According to r²SCAN, the (110) surface of Hf2ZrSi2 [P4/mbm] has a surface formation energy of 2.34 J/m².